First-principles data

Co2FeGe4(31-1) (No. 12) by r2SCAN meta-GGA (remark: may be polar) → surface energy 1.39 J m⁻²
VMn (Pm-3m), (211) surface by r2SCAN meta-GGA → surface energy 2.45 J m⁻²
Be2SiS2Cl4 (Ibam), (150) surface by r2SCAN meta-GGA → surface energy 0.03 J m⁻²
CoMnP(210) (No. 62) by r2SCAN meta-GGA → surface energy 1.63 J m⁻²
BNiW(31-1) (No. 12), nonmagnetic calculation by r2SCAN meta-GGA → surface energy 3.28 J m⁻²
AgBi3(051) (No. 44) by r²SCAN+rVV10 → surface energy 0.49 J m⁻²
pyroxene-type BiGaO3(010) by r2SCAN meta-GGA → surface energy 0.59 J m⁻²
In3AsSe3 (Cm), (31-1) surface by r²SCAN+rVV10 → surface energy 0.55 J m⁻²
S2Zr9(213) (No. 141) by r2SCAN meta-GGA → surface energy 1.70 J m⁻²
Al2CsSbTe2(001) (No. 115) by r²SCAN+rVV10 → surface energy 0.37 J m⁻²
Cu2IrRh(103) (No. 129) by r2SCAN meta-GGA → surface energy 2.17 J m⁻²
WBSe3 (R3m), (11-20) surface by r²SCAN+rVV10 → surface energy 1.50 J m⁻²
Al31As31PoZn(01-12) (No. 160) by r2SCAN meta-GGA → surface energy 0.82 J m⁻²
MoO3 (P63/m), (12-30) surface by r²SCAN+U+rVV10 → surface energy 0.46 J m⁻²
BaCu2Mg2P4Sr2(10-13) (No. 164) by r2SCAN meta-GGA → surface energy 0.69 J m⁻²
AgAu2TaTe4(110) (No. 111) by r²SCAN+rVV10 → surface energy 0.55 J m⁻²
GeTa(100) (No. 198) by r2SCAN meta-GGA → surface energy 2.01 J m⁻²
AgCd7Mg23O32Tl(010) (No. 8) by r2SCAN meta-GGA → surface energy 1.29 J m⁻²
Mo2NZn(10-10) (No. 194) by DFT (PBEsol) → surface energy 1.98 J m⁻²
BaS2Y(10-14) (No. 166) by DFT (PBEsol) → surface energy 0.54 J m⁻²
IrPt3Si2(010) (No. 31) by r2SCAN meta-GGA → surface energy 1.82 J m⁻²
Al2BeGe2O8(211) (No. 142) by r2SCAN meta-GGA → surface energy 1.69 J m⁻²
O3RaTi(11-22) (No. 194) by r²SCAN+rVV10 → surface energy 1.40 J m⁻²
CoMoN2 (P63/mmc), (10-12) surface by r2SCAN meta-GGA (remark: perhaps lowered by a distortion) → surface energy 2.35 J m⁻²